{"compound": "monoclinic Mg6Ag5Sn", "space_group": "C2/m", "system": "neutral Mg vacancy (VMg) (14-fold site), cell size N_atoms = 24", "method": "HSEsol", "D(E) averaged from about 0.4 eV below to about 0.4 eV above EF [states/eV per atom]": 0.265}
{"compound": "La2ZnN2", "space_group": "I4/mmm", "method": "DFT (PBEsol)", "D(E) averaged from about 0.4 eV below to about 0.4 eV above EF [states/eV per atom]": 0.354}